Simulation summary

Calculations on Hg5SSeTe3 [R3m, #160] (-2% [0001] uniaxial strain) with r2SCAN yield a ⟨ε⊥⟩ of 0.634 %.
Calculations on Zn3Ga2Se6 [R3] (+2% uniaxial strain along [0001]) with r2SCAN yield a ⟨ε⊥⟩ of -0.388 %.
With r2SCAN, we obtain for α-Ge3N4 (-2.4% [11-20] uniaxial strain) a ⟨ε⊥⟩ of 0.643 %.
Calculations on TeZn [P6422, #181] (-2.4% [1-100] uniaxial strain) with r2SCAN yield a ⟨ε⊥⟩ of 0.641 %.
Calculations on CsI2Li [P4/nmm, #129] (+3% [001] uniaxial strain) with r2SCAN yield a ⟨ε⊥⟩ of -0.246 %.
Calculations on TiSiC2 [R3m] (+1% uniaxial strain along [0001]) with r2SCAN yield a ⟨ε⊥⟩ of -0.203 %.
With r2SCAN, we obtain for α-GaN (+2.4% [1-100] uniaxial strain) a ⟨ε⊥⟩ of -0.570 %.
Calculations on wurtzite BP [P63mc, #186] (+0.8% [11-20] uniaxial strain) with r2SCAN yield a ⟨ε⊥⟩ of -0.065 %.
With r2SCAN, we obtain for CoMoNb2 [P4/mmm, #123] (+3.6% [001] uniaxial strain) a ⟨ε⊥⟩ of -0.925 %.
With r2SCAN+D3(BJ), we obtain for delta-GaSe [P63mc, #186] (-1% [11-20] uniaxial strain) a ⟨ε⊥⟩ of 0.224 %.
Calculations on Al5As4Sb [I-4, #82] (+1.6% [001] uniaxial strain) with r2SCAN yield a ⟨ε⊥⟩ of -0.502 %.
Calculations on 1T-NbTe2 (-1% [1-100] uniaxial strain) with r2SCAN+D3(BJ) yield a ⟨ε⊥⟩ of 0.260 %.
With r2SCAN, we obtain for wurtzite CdS [P63mc, #186] (-2% [0001] uniaxial strain) a ⟨ε⊥⟩ of 0.661 %.
Calculations on Hf2RhZr [P4/mmm, #123] (+0.8% [110] uniaxial strain) with r2SCAN yield a ⟨ε⊥⟩ of -0.288 %.
Calculations on Ga2AlNP2 [I-4m2] (+3% uniaxial strain along [001]) with r2SCAN yield a ⟨ε⊥⟩ of -0.918 %.
Calculations on B3KS5 [P1, #1] (+1.2% [010] uniaxial strain) with HSE06 yield a ⟨ε⊥⟩ of -0.224 %.
With r2SCAN, we obtain for Mg3O4Zn [R-3m, #166] (-1.5% [0001] uniaxial strain) a ⟨ε⊥⟩ of 0.301 %.
With r2SCAN, we obtain for AlGaN3Sc [P3m1, #156] (+0.5% [1-100] uniaxial strain) a ⟨ε⊥⟩ of -0.111 %.
With r2SCAN, we obtain for delafossite CoO2Pd (+1% [0001] uniaxial strain) a ⟨ε⊥⟩ of -0.279 %.
With r2SCAN, we obtain for AlCo2Ni [P4/mmm, #123] (-2% [110] uniaxial strain) a ⟨ε⊥⟩ of 0.424 %.
Calculations on AlCuTe2 [R3m, #160] (+3% [1-100] uniaxial strain) with r2SCAN yield a ⟨ε⊥⟩ of -0.876 %.
With r2SCAN, we obtain for AsB3N2 [I-4m2, #119] (-2.4% [001] uniaxial strain) a ⟨ε⊥⟩ of 0.528 %.
With rev-vdW-DF2, we obtain for Sb2Se2Te [R-3m] (-3% uniaxial strain along [0001]) a ⟨ε⊥⟩ of 0.786 %.
With r2SCAN, we obtain for Al2AsGaP2 [I-4m2, #119] (+1.5% [110] uniaxial strain) a ⟨ε⊥⟩ of -0.466 %.
Calculations on Ge3Si11 [R3m] (+0.8% uniaxial strain along [1-100]) with HSE06 yield a ⟨ε⊥⟩ of -0.157 %.
Calculations on AuBa2Cu [R3m, #160] (-2.4% [1-100] uniaxial strain) with r2SCAN yield a ⟨ε⊥⟩ of 0.766 %.
Calculations on SrTe [P63/mmc, #194] (-1.2% [11-20] uniaxial strain) with r2SCAN yield a ⟨ε⊥⟩ of 0.313 %.
Calculations on Cr3Hf2Mn [R-3m, #166] (+3.6% [11-20] uniaxial strain) with r2SCAN yield a ⟨ε⊥⟩ of -1.125 %.
Calculations on Ga3Al2PAs4 [R3m] (-1.6% uniaxial strain along [11-20]) with HSE06 yield a ⟨ε⊥⟩ of 0.362 %.
With r2SCAN, we obtain for InN2Sc [P-4m2, #115] (-0.75% [001] uniaxial strain) a ⟨ε⊥⟩ of 0.303 %.
With r2SCAN, we obtain for rhombohedral LaAlO3 [R-3c] (-1% uniaxial strain along [11-20]) a ⟨ε⊥⟩ of 0.278 %.
Calculations on As2Cd [I4122, #98] (-1.6% [110] uniaxial strain) with r2SCAN yield a ⟨ε⊥⟩ of 0.296 %.